Calculations on a (112̄0)-oriented surface of hexagonal Hf₄AlC₂Te (space group P6̄m2, #187) (6.7 Å thick film) with r2SCAN yield a work function of 3.64 eV.

Calculations on orthorhombic Mg₂RhIn (space group Cmcm, #63) with SevenNet-0 (machine-learned potential) yield a formation energy of -0.36 eV per atom.

With PET-OMat-S (machine-learned potential), we obtain for Zn substituting for Li in LiLuC2O6 (space group R-3) (1 in 4) a substitution energy of 3.12 eV.

Calculations on neutral Se on the Mo site in hexagonal NbMoS₂Se₂ (space group P6̄m2, #187) (relative to the pure elements, supercell of 24 atoms) with r2SCAN (remark: doubtful: it includes the strain energy of another functional's geometry) yield a formation energy of 5.25 eV.